Q: What does HSE06 ΔSCF on r2SCAN+rVV10 geometries give for a Zr atom (in C12H33N4Zr; bonded to 4 N, and to O of the surface) of reacted Zr(NEtMe)4 (turned into C12H33N4Zr (with H from the slab, on O)) on (0001) surface of α-quartz (SiO2) with 9.7 geminal silanol groups per nm² (coverage 0.70 per nm²) (remark: its lab check passed, but had no case like this; its calibration, in a metal, may not carry over; other products may be lower; less sure for a transition metal in a compound)?
A: The Zr 3d5/2 core ionization energy (relative to the vacuum level of the surface with no adsorbate, calibrated using one experimental peak) is 185.71 eV.

Task: estimate the PBEsol ΔSCF on r2SCAN+rVV10 geometries result for a surface Zr atom (bonded to 6 O, and to N of the adsorbate; 0.8 Å below the adsorbate-free surface's top heavy atom) beside intact adsorbed SiMe2(NMe2)2 on pristine (-111) facet of m-ZrO2 (coverage 0.75 per nm²) (remark: its lab check passed, but had no case like this; its calibration, in a metal, may not carry over; less sure for a transition metal in a compound).
Answer: Zr 3d5/2 core ionization energy (relative to the vacuum level of the surface with no adsorbate, calibrated using one experimental peak) 186.28 eV

Task: estimate the PBEsol ΔSCF on r2SCAN+rVV10 geometries result for a Zr atom (bonded to 4 Cl, and to 2 O of the surface) of intact adsorbed ZrCl4 on (2×1)-reconstructed Si(100) surface with one Si–OH and one Si–H per dimer, all Si–OH on the same side of the row (coverage 0.85 per nm²) (remark: its lab check passed, but had no case like this; its calibration, in a metal, may not carry over; less sure, as electrons probably drifted into a level that the hole pulls down; less sure for a transition metal in a compound).
Answer: Zr 3d5/2 core ionization energy (relative to the vacuum level of the surface with no adsorbate, calibrated using one experimental peak) 186.24 eV

Q: What does HSE06 ΔSCF on r2SCAN+rVV10 geometries give for a Zr atom (in C11H24N3Zr; bonded to 3 N and 5 C, and to O of the surface) of reacted ZrCp(NMe2)3 (turned into C11H24N3Zr (with H from the slab, on Ga and O)) on a-InGaZnO4 functionalized with OH at 6.9 groups/nm² (coverage 0.86 per nm²) (remark: its lab check passed, but had no case like this; one small patch, and a learned potential made the glass; the surface is metastable, as it has a lower form; its calibration, in a metal, may not carry over; other products may be lower; less sure for a transition metal in a compound)?
A: The Zr 3d5/2 core ionization energy (relative to the vacuum level of the surface with no adsorbate, calibrated using one experimental peak) is 186.50 eV.

Task: estimate the r2SCAN ΔSCF on r2SCAN+rVV10 geometries result for a Zr atom (bonded to 4 Cl, and to 2 O of the surface) of intact adsorbed ZrCl4 on bare monoclinic HfO2(-111) (coverage 0.76 per nm²) (remark: its lab check passed, but had no case like this; partly dissociated, with a bond stretched by over 18%; its calibration, in a metal, may not carry over; less sure for a transition metal in a compound).
Answer: Zr 3d5/2 core ionization energy (relative to the vacuum level of the surface with no adsorbate, calibrated using one experimental peak) 187.53 eV

Q: What does PBEsol ΔSCF on r2SCAN+rVV10 geometries give for a Zr atom (in C8H26N4Zr; bonded to 4 N, and to 3 O of the surface) of reacted Zr(NMe2)4 (turned into C8H26N4Zr (with H2 from the slab, on O)) on 4H-SiC(0001):OH (all top Si atoms singly terminated) (coverage 1.02 per nm²) (remark: its lab check passed, but had no case like this; an idealized termination; its calibration, in a metal, may not carry over; other products may be lower; less sure for a transition metal in a compound)?
A: The Zr 3d5/2 core ionization energy (relative to the vacuum level of the surface with no adsorbate, calibrated using one experimental peak) is 185.74 eV.

Task: estimate the PBEsol ΔSCF on r2SCAN+rVV10 geometries result for a Zr atom (bonded to 4 Cl, and to Ni of the surface) of intact adsorbed ZrCl4 on pristine NiAl(110) (coverage 1.08 per nm²) (remark: its lab check passed, but had no case like this; its calibration, in a metal, may not carry over; less sure for a transition metal in a compound).
Answer: BE(Zr 3d5/2) relative to the Fermi edge with single-line experimental calibration 180.41 eV

Q: What does r2SCAN ΔSCF on r2SCAN+rVV10 geometries give for a Zr atom (in Cl2Zr; bonded to 2 Cl, and to 4 O of the surface) of the adsorbed product of the step O-H* + O-ZrCl3* → (O)2ZrCl2* + HCl (earlier: ZrCl4 binds at O-H and loses Cl as HCl) on hydroxylated α-Al2O3 (0001) facet with bridge-bonded OH at a surface concentration of 15.3/nm² (coverage 0.73 per nm²) (remark: its lab check passed, but had no case like this; its calibration, in a metal, may not carry over; the product may have lower forms; less sure for a transition metal in a compound)?
A: The Zr 3d5/2 core ionization energy (relative to the vacuum level of the surface with no adsorbate, calibrated using one experimental peak) is 185.76 eV.

Q: What does RPBE ΔSCF on r2SCAN+rVV10 geometries give for a Zr atom (bonded to 4 Cl, and to 2 Si and 2 Ti of the surface) of intact adsorbed ZrCl4 on bare C54-phase TiSi2(001) (coverage 0.64 per nm²) (remark: its lab check passed, but had no case like this; the thin slab distorts; the surface is metastable, as it has a lower form; partly dissociated, with a bond stretched by over 18%; its calibration, in a metal, may not carry over; less sure for a transition metal in a compound)?
A: The BE(Zr 3d5/2) relative to the Fermi edge with single-line experimental calibration is 179.66 eV.

Task: estimate the r2SCAN ΔSCF on r2SCAN+rVV10 geometries result for a Zr atom (bonded to 3 N and 5 C, and to O of the surface) of intact adsorbed ZrCp(NMe2)3 on Ir(111) with one fcc-bound O atom per four top-layer Ir atoms (2×2 periodicity) (coverage 0.98 per nm²) (remark: its lab check passed, but had no case like this; its calibration, in a metal, may not carry over; less sure for a transition metal in a compound).
Answer: BE(Zr 3d5/2) relative to the Fermi edge with single-line experimental calibration 180.42 eV

Q: What does RPBE ΔSCF on r2SCAN+rVV10 geometries give for a Zr atom (in C9H17N2Zr; bonded to 2 N and 5 C, and to 2 O of the surface) of reacted ZrCp(NMe2)3 (split into C9H17N2Zr (on Mo and O) and C2H6N (on Mo)) on Mo(110), with half a layer of O in threefold hollows (2×1) (coverage 0.89 per nm²) (remark: its lab check passed, but had no case like this; its calibration, in a metal, may not carry over; other products may be lower; less sure for a transition metal in a compound)?
A: The BE(Zr 3d5/2) relative to the Fermi edge with single-line experimental calibration is 180.76 eV.

Task: estimate the r2SCAN ΔSCF on r2SCAN+rVV10 geometries result for a Zr atom (bonded to 3 N and 5 C, and to O of the surface) of intact adsorbed ZrCp(NMe2)3 on Ru(0001), with a quarter layer of O in hcp hollows (2×2) (coverage 0.99 per nm²) (remark: its lab check passed, but had no case like this; its calibration, in a metal, may not carry over; less sure for a transition metal in a compound).
Answer: BE(Zr 3d5/2) relative to the Fermi edge with single-line experimental calibration 180.63 eV

Task: estimate the HSE06 ΔSCF on r2SCAN+rVV10 geometries result for a Zr atom (in Cl3Zr; bonded to 3 Cl, and to 2 O of the surface) of the adsorbed product of the step O-H* + ZrCl4 → O-ZrCl3* + HCl on hydroxylated wurtzite ZnO(0001), with 5.6 bridging OH per nm² (coverage 0.92 per nm²) (remark: its lab check passed, but had no case like this; the slab has an unscreened polarization field; the slab's own field lowers the top's lines by roughly 0.2 eV against the substrate's; its calibration, in a metal, may not carry over; the product may have lower forms; less sure, as electrons probably drifted into a level that the hole pulls down; less sure for a transition metal in a compound).
Answer: Zr 3d5/2 core ionization energy (relative to the vacuum level of the surface with no adsorbate, calibrated using one experimental peak) 184.75 eV